Calculated properties

When BeGeN₂ (space group No. 115) is calculated with DFT-HSE06, the magnetic moment is 0.00 μB/atom.
We ran DFT-r2SCAN on EuBeF₄ (europium beryllium fluoride) (space group No. 141) (remark: the magnetic order is undecided) and found that its magnetic moment is 1.17 μB/atom.